Computed values

When an O atom (bonded to 2 In, 1 Ga and 1 Zn; to 1 In, 1 Ga and 2 Zn without the defect; 3.54 Å from the defect) at an O vacancy (charge +2; the missing O was bonded to 2 In and 2 Zn; nearest metals In at 2.2 Å, In at 2.4 Å, Zn at 2.7 Å, Zn at 2.9 Å and Zn at 3.1 Å) in a-InGaZnO₄ obtained at a quenching rate of 270 K ps⁻¹ is calculated with r2SCAN (remark: such values missed their lab check; a learned potential made the glass), the ¹⁷O quadrupolar coupling constant C_Q is -2.17 MHz and the quadrupolar asymmetry is 0.31.